Crystal & Space group & Method & Result \\
\hline
Sr2CdBr2Cl4 & C2, no. 5 & HSE06 & theoretical least direct gap 4.40 eV \\
BaAlGeH & P3m1, no. 156 & r2SCAN & theoretical Kane energy of the transition across the least direct gap 1.13 eV; theoretical height of the onset of absorption above the band gap 0.40 eV \\
GaAlF6 & C2/m & r2SCAN+rVV10 & static permittivity 5 \\
GaTeBr & P3m1 & r2SCAN+rVV10 & mean electron mass 0.42 electron masses \\